DFT results

r2SCAN+rVV10 run on orthorhombic CaPbS2 in Cmmm finished: modulus of rigidity (G) = 36 GPa, Young's modulus (Y) = 91 GPa